Simulation summary

rubidium copper carbide (RbCuC₂) [P4₂/mmc, No. 131] | r²SCAN | slope of Eg versus pressure: -103 meV/GPa | theoretical volumetric deformation potential of the energy gap: 1.76 eV | theoretical hydrostatic deformation potential of the lowest direct gap (dE/d ln V): 1.76 eV | hydrostatic bulk modulus: 17.2 GPa
copper indium titanium sulfide (CuInTiS₃) [P2₁/m, No. 11] | r²SCAN | slope of Eg versus pressure: -76.4 meV/GPa | theoretical volumetric deformation potential of the energy gap: 2.69 eV | theoretical hydrostatic deformation potential of the lowest direct gap (dE/d ln V): 2.12 eV | hydrostatic bulk modulus: 35.2 GPa